DFT results

When orthorhombic CuNiO2 in Pmmm, No. 47 (superlattice, 1/1 stacking) is calculated with DFT (PBEsol), the elastic Debye temperature is 378.7 K.